DFT results

We ran scalar-relativistic LDA on an isolated pair of neutral Ru and Au atoms (lowest electronic state found, classical scattering by the repulsive part of the potential, by centre-of-mass energy) (remark: not checked against measurements) and found that its transport cross section at 100 eV is 5.14 Å², its transport cross section at 300 eV is 3.42 Å², its transport cross section at 1000 eV is 2.03 Å² and its transport cross section at 3000 eV is 1.15 Å².